HSE06 run on dimolybdenum carbide (Mo₂C) (space group P-3m1) (remark: without LO-TO splitting) finished: top optical phonon = 633 cm⁻¹
r2SCAN run on Sc2PdAu (space group Fm-3m) finished: density of states within about 0.2 eV of the Fermi level = 0.681 states/eV per atom, mean Fermi velocity = 5.796 10⁵ m/s
mTASK run on RuCaO₄ (space group I4₁/a) finished: theoretical band gap = 1.00 eV
r2SCAN+D3(BJ) run on MoSSe (space group Cm), (100)-plane biaxial strain: +1.5% finished: volume = 19.6 Å³ per atom
OFR2 run on BiAlHg₂O₆ (space group R3) (remark: doubtful: it includes the strain energy of another functional's geometry) finished: energy of formation = -1.18 eV per atom
BEEF-vdW run on PdMnFe₆B₄ (space group Amm2) finished: volume = 9.6 Å³ per atom
PET-MAD-S 1.6 (machine-learned potential) run on ordered BaS₀.₂₅Se₀.₇₅ (space group R-3m) finished: elastic constant C44 = 30.85 GPa, Poisson's ratio (Hill average) = 0.247, longitudinal speed of sound in a polycrystal = 3.938 km/s, transverse speed of sound in a polycrystal = 2.283 km/s, elastic Debye temperature = 229.2 K
PET-OMat-S (machine-learned potential) run on ZrHf₃CN₃ (space group I4mm) finished: energy of formation = -1.65 eV per atom
rVV10 run on Pt3ZrS5Te3 (space group P3m1) finished: lowest optical phonon at the zone centre (negative if imaginary) = 21.31 cm⁻¹
PBEsol+DMFT run on TiSc₂N₂ (space group Immm), using the Sc₂ZrN₂ cell parameters finished: largest lasting moment of a d shell in the paramagnet = 0.236 μB, largest instantaneous moment of a d shell = 1.503 μB, mass enhancement of the quasiparticles = 1.185
r2SCAN run on D022 niobium trialuminide (space group I4/mmm), [100] axis strained uniaxially by -0.5% finished: density of states within about 0.2 eV of the Fermi level = 0.146 states/eV per atom, energy relative to the unstrained cell = 0.277 meV/atom, uniaxial stress, positive in tension = -1.136 GPa, mean Fermi velocity = 2.996 10⁵ m/s
PBEsol run on ferroelectric LiNbO3 (space group R3c), +1% biaxial strain in the (0001) plane finished: static permittivity = 40.7 [expt.: unstrained LiNbO3 (R3c): static permittivity = 28 (single crystal, 298 K, component along modulating field)]
M11-L run on Na₂H₂ClF₃ (space group Pm), +4.5% (001) biaxial strain, out-of-plane dimension fixed finished: theoretical band gap = 3.86 eV
HSE06 run on Al₉Nb₂Ti (space group P-3m1) finished: theoretical band gap = 0.00 eV
optPBE-vdW run on GeBi₂Te₄ (space group R-3m), [0001] axis strained uniaxially by -1.5% finished: lowest optical phonon at the zone centre (negative if imaginary) = 15.47 cm⁻¹
SCAN run on Co₂Si₂Ge (space group P-3m1) finished: density of states within about 0.2 eV of the Fermi level = 0.321 states/eV per atom
r2SCAN run on SnGaO₂ (space group R-3m) finished: volume = 13.3 Å³ per atom
r2SCAN+rVV10 run on Sn₄Co₂Mn (space group R-3m) finished: energy of formation = 0.23 eV per atom
optB86b-vdW run on Pt₃YP (space group P4mm), (001)-plane biaxial strain: -3% finished: density of states within about 0.2 eV of the Fermi level = 0.394 states/eV per atom, energy relative to the unstrained cell = 30.49 meV/atom, mean in-plane stress, positive in tension = -9.985 GPa
PET-MAD-S 1.6 (machine-learned potential) run on Cs₂PoBrCl₅ (space group I4mm), (100)-plane biaxial strain: +2% finished: volume = 34.9 Å³ per atom
r2SCAN run on Mg2HgZn2S5 (space group R3m) finished: hole mass (harmonic mean over directions) = 0.534 m_e
WC run on BaCs₂H₄ (space group I4/mmm) finished: hole mass (harmonic mean over directions) = 0.960 m_e, shear modulus (Hill average) = 7.87 GPa, Young's modulus (Hill average) = 20.04 GPa, elastic constant C11 = 36.21 GPa, elastic constant C12 = 2.60 GPa
HSE06 run on Ag4Zn2Si2Se3S5 (space group P1) finished: theoretical band gap = 2.18 eV
PBEsol+D3 run on ordered RbLiCdSe₁.₅S₀.₅ (space group C2) finished: theoretical smallest direct gap = 1.523 eV
PET-OMat-S (machine-learned potential) run on AlNiMoTi (space group F-43m) finished: longitudinal speed of sound in a polycrystal = 5.771 km/s, transverse speed of sound in a polycrystal = 2.767 km/s, elastic Debye temperature = 382.4 K
r2SCAN run on Heusler AlCo₂Ti (space group Fm-3m), uniaxial ε_[110] = +2%, ε⊥ = 0 (remark: without LO-TO splitting) finished: top optical phonon = 346 cm⁻¹
WC run on RhIn₂Cu₃O₆ (space group C2/m) finished: hole mass (harmonic mean over directions) = 1.246 m_e
HSE12s run on PdRhLa₂ (space group P4/mmm) (remark: doubtful) finished: mean Fermi velocity = 5.012 10⁵ m/s
HSE06 run on ZnCaGe (space group P4/nmm), using the CaZnSn cell parameters finished: density of states within about 0.2 eV of the Fermi level = 0.144 states/eV per atom
DSH run on tetragonal barium tungstate finished: theoretical band gap = 8.25 eV
r2SCAN run on TeSeO₆ (space group R32), 2:2 superlattice finished: hole mass (harmonic mean over directions) = 2.331 m_e
HSE06 run on Cd₂MgTe₃ (space group Cmc2₁), [001] axis strained uniaxially by -0.75% finished: theoretical smallest direct gap = 2.169 eV